Computed values

cubic CrW (Pm-3m, #221) was studied in DFT (PBEsol), where its heat of formation equals 0.03 eV/atom. triclinic GaYI2Cl2 (P-1, #2) was studied in r²SCAN+rVV10, where its heat of formation equals -1.71 eV/atom. Within DFT (PBEsol), monoclinic SnTi2ZrZn2O10 (Cm, #8) is found to have a heat of formation of -2.45 eV/atom. trigonal Bi2Na5Cs (P3m1, #156) was studied in DFT (PBEsol), where its heat of formation equals -0.37 eV/atom. Within DFT (r2SCAN), cubic NbSeI (F-43m, #216) is found to have a heat of formation of -0.96 eV/atom. Within DFT (r2SCAN), LiNaPb2Cl6 (R3) is found to have a heat of formation of -1.64 eV/atom. Within hybrid DFT (HSE06), hexagonal Ta3S4 (P63/m, #176) (remark: doubtful: it includes the strain energy of another functional's geometry) is found to have a heat of formation of -1.13 eV/atom. AgIn2AsSe2 (I-4m2) was studied in DFT (r2SCAN), where its heat of formation equals -0.48 eV/atom. Within DFT (PBEsol), orthorhombic MgCaC3 (Pmn21, #31) is found to have a heat of formation of 0.04 eV/atom. orthorhombic HgMgS2 (Pmn21, #31) was studied in PBEsol+D3 (remark: doubtful: it includes the strain energy of another functional's geometry), where its heat of formation equals -0.86 eV/atom. cubic Sn3Ca12SiO4 (Im-3m, #229) was studied in DFT (r2SCAN), where its heat of formation equals -1.77 eV/atom. ScTlGeCl6 (P312) was studied in DFT (r2SCAN), where its heat of formation equals -1.65 eV/atom. rhombohedral CoLa2SrBaTe2O12 (R3, #146) was studied in r²SCAN+rVV10, where its heat of formation equals -2.49 eV/atom. monoclinic InCsBr2 (C2/c, #15) was studied in hybrid DFT (HSE06) (remark: doubtful: it relaxed to a cell whose proportions differ from the given one's by over 8%), where its heat of formation equals -1.36 eV/atom. monoclinic CoRh4 (C2/m, #12) was studied in SevenNet-l3i5 (machine-learned potential), where its heat of formation equals 0.04 eV/atom. tetragonal Li5NaTe2F2 (I4/mmm, #139) was studied in DFT (r2SCAN), where its heat of formation equals -1.91 eV/atom. Within PET-OMat-S (machine-learned potential), orthorhombic In6Rh4Sc5Hf (Amm2, #38) is found to have a heat of formation of -0.66 eV/atom. Within DFT (r2SCAN), rhombohedral AcKSeTe (R3m, #160) is found to have a heat of formation of -1.94 eV/atom. CdZn4Te5 (I-4) was studied in r²SCAN+D3(BJ)+SOC (remark: doubtful: it includes the strain energy of another functional's geometry), where its heat of formation equals -0.51 eV/atom. Within MACE-MPA-0 (machine-learned potential), monoclinic Ta3Ti2Si4 (P21/c, #14) is found to have a heat of formation of -0.65 eV/atom. BiSbIn6S12 (Pm) was studied in DFT (LDA) (remark: doubtful: it includes the strain energy of another functional's geometry), where its heat of formation equals -0.65 eV/atom. Within DFT (LDA), hexagonal AlAgCo2 (P-6m2, #187) (remark: doubtful: it includes the strain energy of another functional's geometry) is found to have a heat of formation of 0.14 eV/atom. A sheet of Bi2O2BrI (P4mm) (1 layer) was studied in MACE-MPA-0 (machine-learned potential) (remark: doubtful: it includes the strain energy of another functional's geometry), where its heat of formation equals -1.24 eV/atom. rhombohedral PbSnO3 (R-3, #148) was studied in DFT (LDA), where its heat of formation equals -1.60 eV/atom. monoclinic Zn3Hg3SeS3Te2 (Cm, #8) was studied in DFT (PBEsol), where its heat of formation equals -0.34 eV/atom. Within DFT (r2SCAN), rhombohedral Cu3Ir (R-3m, #166) is found to have a heat of formation of 0.06 eV/atom. cubic TiInAg3Se4 (P-43m, #215) was studied in DFT (PBEsol), where its heat of formation equals -0.42 eV/atom. Within PET-OMat-S (machine-learned potential), ZrTaCoSi2 (I-4m2) is found to have a heat of formation of -0.48 eV/atom. Y4Ni3RuGa (Cm) was studied in hybrid DFT (HSE06) (remark: doubtful: it includes the strain energy of another functional's geometry), where its heat of formation equals -0.51 eV/atom. HfTiVSe6 (Cm) was studied in vdW-DF-cx (remark: doubtful: it includes the strain energy of another functional's geometry), where its heat of formation equals -1.07 eV/atom. Within DFT (r2SCAN), Co3NiCu2 (P-6m2) is found to have a heat of formation of 0.06 eV/atom. monoclinic Al2Ag2STe3 (C2, #5) was studied in DFT (PBEsol), where its heat of formation equals -0.39 eV/atom.